DFT results

Within DFT (r2SCAN), GaInNAs (space group P3m1) (remark: doubtful) is found to have an average vF of 3.441 10⁵ m/s.

Within rSCAN, scheelite-type barium tungsten oxide (space group I41/a) is found to have a computed band-gap energy of 5.10 eV.